DFT results

monoclinic Ga2O3, (1 0 0) facet, 18.2 Å thin film / HSE06@PBE / ionization energy 8.40 eV
MgCdCl4 in C2/m, sheet, 1 layer / DFT-LDA / ionization energy 8.21 eV
SeTeZn2 in P3m1, No. 156, (11-20) facet, 4.2 Å thin film / PBE+D3(BJ) / ionization energy 5.79 eV
Al3As2P in P3m1, No. 156, (11-20) facet, 7.9 Å thin film / HSEsol / ionization energy 6.00 eV
NOTa in C2/m, No. 12, (1 0 0) facet, 12.4 Å thin film / DFT-LDA / ionization energy 7.03 eV
ClInO in Pmmn, No. 59, two-dimensional structure, thickness of 2 layers / r²SCAN+rVV10 / ionization energy 8.01 eV
AgSeSnTe in R3m, No. 160, (11-20) facet, 8.4 Å thin film / DFT (PBE) / ionization energy 5.00 eV
Sr2ZrTiO6 in I4/m, (100) surface, 11.2 Å film / DFT (PBEsol) / ionization energy 6.17 eV
Pb3SeTe2 in I4/mmm, (110) surface, 12.7 Å film / AM05 / ionization energy 4.53 eV
GeMgN2 in P3m1, No. 156, (11-20) facet, 8.0 Å thin film / DFT (PBEsol) / ionization energy 4.95 eV
Bi2SeTe2, sheet / revPBE+D3(BJ) / ionization energy 5.29 eV
Al3InN6Sc2 in P31m, No. 157, (10-10) facet, 9.8 Å thin film / DFT (PBEsol) / ionization energy 4.39 eV
SSeSn in P21/m, No. 11, two-dimensional structure, thickness of 2 layers / DFT (r2SCAN) / ionization energy 6.40 eV
MgCd2Zn3O6, (10-10) film, about 10 Å thick ({11-20} on the underlying hexagonal axes), with Cu for the outermost Cd / DFT (PBE) / ionization energy 5.84 eV
rhombohedral In2O3, (10-11) facet, 6.9 Å thin film / DFT (PBE) / ionization energy 7.84 eV; vs measured: In2O3 (Ia-3): ionisation energy = 8.15 eV
BN in P-6m2, No. 187, two-dimensional structure, thickness of 2 layers / SCAN (remark: doubtful) / ionization energy 6.11 eV